Pt3PdGe4 (space group #6) was studied in PBEsol, where its density of states within about 0.4 eV of the Fermi energy equals 0.273 states/eV per atom.
Within r2SCAN, CoNi3Al4Si4 (space group #8) (2/2 SL) is found to have a density of states within about 0.4 eV of the Fermi energy of 0.363 states/eV per atom.
Cu6GaSn (space group #187) (1/1 SL) was studied in PBEsol, where its density of states within about 0.4 eV of the Fermi energy equals 0.313 states/eV per atom.
W3Re (space group #131) was studied in r2SCAN, where its density of states within about 0.4 eV of the Fermi energy equals 0.678 states/eV per atom.
CoIrNi2Cu4 (space group #6) (1/1 SL) was studied in PBE, where its density of states within about 0.4 eV of the Fermi energy equals 0.966 states/eV per atom, its DOS spin polarization near EF equals -37.54 % and its largest atomic spin magnetic moment equals 1.483 μB.
Within WC, ordered NbMo1.5W1.5 (space group #166) (1/1 SL) is found to have a density of states within about 0.4 eV of the Fermi energy of 0.486 states/eV per atom.
Within r2SCAN, PtAgCu2 (space group P4/mmm) is found to have a density of states within about 0.4 eV of the Fermi energy of 0.289 states/eV per atom.
Within r2SCAN, WCrN2 (space group #194) is found to have a density of states within about 0.4 eV of the Fermi energy of 0.567 states/eV per atom.